Simulation summary

DFT (r2SCAN) run on cubic MgSnF6 (Fm-3m) finished: distance to the next valence band = 0.00 eV
DFT (r2SCAN) run on tetragonal RbIO4 (I41/a) finished: distance to the next valence band = 0.00 eV
r2SCAN+rVV10 run on monoclinic Rb2SrCd2S4 (C2/m) finished: distance to the next valence band = 0.06 eV
r2SCAN+rVV10 run on K2BaZn2Se4 (C2/m) finished: distance to the next valence band = 0.14 eV
r2SCAN+rVV10 run on monoclinic Rb2DyAcSe4 (P2/m) finished: distance to the next valence band = 0.00 eV
r2SCAN+rVV10 run on triclinic C9H11Br2NO2 (P-1) finished: distance to the next valence band = 0.26 eV
r2SCAN+rVV10 run on triclinic C18H16FN (P-1) finished: distance to the next valence band = 0.08 eV
r2SCAN+rVV10 run on monoclinic C11H16BrN (P21) finished: distance to the next valence band = 0.00 eV